1. amorphous SiO2 surface bearing 4.1 OH groups per nm², inhibitor layer of butylphosphonic acid (bound by BuPO3H2 + OH* → PC4H10O3* + H2O), 1.45 nm² cell: rev-vdW-DF2//r2SCAN+rVV10 (remark: r2SCAN+rVV10 missed its lab check on layers' densities and losses; one patch of a glass that a learned potential made; the reference surface relaxed to a lower form; the slab has a lower form) saturation coverage (until sites run out or further molecules gain over 0.6 eV less than the first) 3.4 molecules per nm²
2. amorphous Al2O3 with 7.2 OH per nm², inhibitor layer of trimethoxy(phenyl)silane (bound by SiPh(OMe)3 + H* → SiC8H11O2* + CH4O), 1.11 nm² cell: ωB97M-V//r2SCAN+rVV10 (remark: r2SCAN+rVV10 missed its lab check on layers' densities and losses; one patch of a glass that a learned potential made; sensitive to the site; the full layer is bonded otherwise than a lone molecule; the slab has a lower form) saturation coverage (until sites run out or further molecules gain over 1.2 eV less than the first) 2.7 molecules per nm²